Simulation summary

[PBEsol+DMFT] (0001)-oriented trigonal intermetallic Fe2Ni7 surface [No. 162], 6.0 Å thin film: theoretical band gap = 0.0 eV
[sX-LDA] (11-20)-oriented rhombohedral Ga3AlP3Sb surface [No. 160], 7.9 Å thin film: theoretical band gap = 1.3 eV
[hybrid DFT (HSE06)] (100)-oriented orthorhombic Ga2BAs2Sb surface [No. 44], 3.9 Å thin film: theoretical band gap = 2.0 eV
[BEEF-vdW] intermetallic Ti3TaNb, film, in (110) orientation,, ~10 Å thick, indexed on the ordered crystal's axes: theoretical band gap = 0.0 eV